[ZrCl(OH)4(H2O)]- in aqueous media (octahedral, singlet) was studied in B3LYP-D4/C-PCM with 12 explicit outer waters (remark: a species may have a lower form), where its mean bond length from Zr to Cl equals 2.732 Å, its mean bond length from Zr to hydroxide equals 2.044 Å, its mean bond length from Zr to water equals 2.342 Å, its number of hydrogen bonds donated to the outer waters equals 5 and its number of hydrogen bonds accepted from the outer waters equals 8. Within r2SCAN with semicore states, an O atom (bonded to 1 In and 2 Ga at 1.84 to 2.20 Å) in a-In–Ga–Zn–O with cation ratio In:Ga:Zn = 4:2:3 (defect-free, quenched sample 3) (remark: such values missed their lab check; a learned potential made the glass) is found to have a quadrupole coupling C_Q of ¹⁷O of 4.98 MHz.